DFT results

Q: What does r2SCAN and r2SCAN+rVV10 give for ordered MgTe0.5Se0.5 (P3m1)?
A: The static dielectric constant is 7.2.

Task: estimate the r²SCAN result for CaAuAs (P63/mmc) (at 300 K).
Answer: median speed (heat carriers along the best direction) 1.5 km/s and median lifetime (heat carriers along the best direction) 9.2 ps

Task: estimate the r²SCAN result for TaSbO5 (C2/c).
Answer: nearest neighbours (Ta–O) 1.90 Å and nearest neighbours (Sb–O) 1.93 Å

Q: What does HSE06 give for conduction-band electrons in Ba2PrSbO6 (R-3)?
A: The Seebeck coefficient at 600 K (doping 1e+18 per cm³) is -561 μV/K, the Seebeck coefficient at 600 K (doping 1e+19 per cm³) is -368 μV/K, the Seebeck coefficient at 600 K (doping 1e+20 per cm³) is -200 μV/K and the Seebeck coefficient at 600 K (doping 1e+21 per cm³) is -70 μV/K.